Formula; Symmetry; Case; Theory; Result
ZrN; P63/mmc; -; DFT (LDA); electronic DOS in a window of about ±0.2 eV centered on the Fermi energy 0.273 states/eV per atom
ZnGaInO4; R3m; nitrogen atom occupying an oxygen lattice site (N_O) (next to 3 In and 1 Zn), 1 out of 16; r2SCAN+D3(BJ)-ATM; ΔE_sub 5.2 eV